Formula	Case	Theory	Remark	Result
organosilicate glass (SiCOH) with one methyl group to each Si (modelled as Si22C22O33H66)	reaction Si-O + H2 → Si-H + H-O of one molecule with one Si-O bond, at one 1.63 Å bond picked as typical, with the attacked Si bonded to 3 O and 1 C, and the leaving O to 2 Si at an angle of 148° to the bond, in the product	r2SCAN+rVV10	the glass is a bond-switching model	Bader charge of the attacked Si 3.02 e; Bader charge of the leaving O -1.45 e; Bader charge of the molecule's attacking H -0.67 e; Bader charge of the transferred H 0.63 e
hydrogenated a-SiCN containing 39 atom % H (Si₃₆N₂₂C₂₈H₅₄ supercell)	reaction Si-C + H2S → Si-SH + H-C of one molecule with one Si-C bond, at one 1.89 Å bond picked for a low transition state and for a low product, with the attacked Si bonded to 1 H, 1 N and 2 C, and the leaving C to 1 H and 3 Si at angles of 90°, 110° and 146° to the bond, before the molecule comes	r2SCAN+rVV10	the glass is a bond-switching model	Bader charge of the attacked Si 2.83 e; Bader charge of the leaving C -2.11 e
organosilicate glass (SiCOH) with two methyl groups to three Si (modelled as Si27C18O45H54)	reaction Si-O + H2O → Si-OH + H-O of one molecule with one Si-O bond, at one 1.63 Å bond picked for a low transition state, with the attacked Si bonded to 4 O, and the leaving O to 2 Si at an angle of 126° to the bond, before the molecule comes	r2SCAN+rVV10	the glass is a bond-switching model	Bader charge of the attacked Si 3.26 e; Bader charge of the leaving O -1.64 e
amorphous Si₂₈B₂₄N₅₄C₈H₁₀ cell representing SiBCN with 8 at.% H	reaction Si-C + HF → Si-F + H-C of one molecule with one Si-C bond, prior to the molecule's approach to one 1.9 Å bond taken as typical, where the attacked silicon bonds to 3 N and 1 C and the departing carbon to 2 B and 2 Si, making angles of 99°, 107° and 119° with the bond	r2SCAN+rVV10	the glass is a bond-switching model	Bader charge of the attacked Si 3.00 e; Bader charge of the leaving C -2.74 e
H-free a-SiO_xC_y with 9 at.% C (cell composition Si₄₂C₁₀O₆₄)	reaction Si-O + H2 → Si-H + H-O of one molecule with one Si-O bond, in the cleavage product of one 1.7 Å bond selected for a low saddle-point energy, between the attacked Si (bonded to 3 O, 1 C) and the leaving O (bonded to 2 Si, bond angle 125°)	r2SCAN+rVV10	the glass is a bond-switching model	Bader charge of the attacked Si 3.00 e; Bader charge of the leaving O -1.47 e; Bader charge of the molecule's attacking H -0.66 e; Bader charge of the transferred H 0.67 e
hydrogenated amorphous silicon carbide (SiC:H) with 42% H (modelled as Si40C44H60)	reaction Si-Si + HCl → Si-Cl + H-Si of one molecule with one Si-Si bond, at one 2.49 Å bond picked for a low product, with the attacked Si bonded to 1 H, 2 C and 1 Si, and the leaving Si to 3 C and 1 Si at angles of 98°, 107° and 135° to the bond, at the transition state	r2SCAN+rVV10	the glass is a bond-switching model; the highest of 3 saddles	Bader charge of the attacked Si 2.07 e; Bader charge of the leaving Si 2.10 e; Bader charge of the molecule's Cl -0.47 e; Bader charge of the transferred H 0.07 e
SiO₂ in the amorphous state	reaction Si-O + H2 → Si-H + H-O of one molecule with one Si-O bond, product of attack on a representative 1.63 Å Si–O bond, attacked Si initially coordinated by 4 O, leaving O by 2 Si at 128° to that bond	r2SCAN+rVV10	a learned potential made the glass	Bader charge of the attacked Si 3.12 e; Bader charge of the leaving O -1.47 e; Bader charge of the molecule's attacking H -0.66 e; Bader charge of the transferred H 0.65 e
amorphous Si₄₀O₄₀N₁₈C₁₀H₁₄ cell representing SiOCN with 11 at.% H	reaction Si-O + NH3 → Si-NH2 + H-O of one molecule with one Si-O bond, in the transition state, for a 1.62 Å bond chosen as representative, where the Si under attack is bound to 3 O and 1 N and the departing O to 2 Si at 120° to the bond	r2SCAN+rVV10	the glass is a bond-switching model; the attacked bond doesn't fully break	Bader charge of the attacked Si 3.20 e; Bader charge of the leaving O -1.56 e; Bader charge of the molecule's N -1.61 e; Bader charge of the transferred H 0.66 e
Si₂N₂O in the amorphous state	reaction Si-O + HF → Si-F + H-O of one molecule with one Si-O bond, TS structure, for one Si–O bond (1.63 Å, Si–O–Si angle 120°) chosen for a low-lying TS, with 3 O and 1 N around the attacked Si and 2 Si around the leaving O	r2SCAN+rVV10	a learned potential made the glass; the attacked bond doesn't fully break	Bader charge of the attacked Si 3.20 e; Bader charge of the leaving O -1.59 e; Bader charge of the molecule's F -0.79 e; Bader charge of the transferred H 0.71 e
amorphous SiO₂ with one OH group per six Si atoms (Si₃₆O₇₅H₆ model)	reaction Si-O + HCl → Si-Cl + H-O of one molecule with one Si-O bond, saddle-point geometry for one typical bond, originally r(Si–O) = 1.59 Å, θ(Si–O–Si) = 172°, CN(attacked Si) = 4 O, CN(leaving O) = 2 Si	r2SCAN+rVV10	the glass is a bond-switching model; the attacked bond doesn't fully break	Bader charge of the attacked Si 3.22 e; Bader charge of the leaving O -1.52 e; Bader charge of the molecule's Cl -0.73 e; Bader charge of the transferred H 0.68 e
Zn₂SiO₄ in the amorphous state	reaction Si-O + HF → Si-F + H-O of one molecule with one Si-O bond, at one 1.63 Å bond picked as typical, with the attacked Si bonded to 4 O, and the leaving O to 1 Si and 2 Zn at angles of 122° and 129° to the bond, at the transition state	r2SCAN+rVV10	a learned potential made the glass; other bonds change too; a higher saddle may lie on the way	Bader charge of the attacked Si 3.23 e; Bader charge of the leaving O -1.35 e; Bader charge of the molecule's F -0.87 e; Bader charge of the transferred H 0.61 e
organosilicate glass (SiCOH) with CH2 as a quarter of its bridges (modelled as Si32C16O48H32)	reaction Si-O + HCl → Si-Cl + H-O of one molecule with one Si-O bond, at one 1.63 Å bond picked as typical, with the attacked Si bonded to 3 O and 1 C, and the leaving O to 2 Si at an angle of 140° to the bond, with the molecule beside it, before it reacts	r2SCAN+rVV10	the glass is a bond-switching model	Bader charge of the attacked Si 3.15 e; Bader charge of the leaving O -1.64 e; Bader charge of the molecule's Cl -0.39 e; Bader charge of the transferred H 0.38 e
hydrogenated amorphous silicon nitride (SiN:H) with 20% H (modelled as Si44N62H26)	reaction Si-H + NH3 → Si-NH2 + H2 of one molecule with one Si-H bond, at one 1.48 Å bond picked as typical, with the attacked Si bonded to H at 1.48, N at 1.71, N at 1.75 and N at 1.75 Å, and the leaving H to 1 Si, in the product	r2SCAN+rVV10	the glass is a bond-switching model	Bader charge of the attacked Si 3.11 e; Bader charge of the molecule's N -1.67 e
amorphous hydrogenated silicon with 10 at.% hydrogen content (simulated as H₁₂Si₁₀₈)	reaction Si-Si + H2O → Si-OH + H-Si of one molecule with one Si-Si bond, at one 2.37 Å bond picked as typical, with the attacked Si bonded to 4 Si, and the leaving Si to 4 Si at angles of 90°, 96° and 116° to the bond, with the molecule beside it, before it reacts	r2SCAN+rVV10	a learned potential made the glass	Bader charge of the attacked Si -0.04 e; Bader charge of the leaving Si -0.06 e; Bader charge of the molecule's O -1.30 e; Bader charge of the transferred H 0.59 e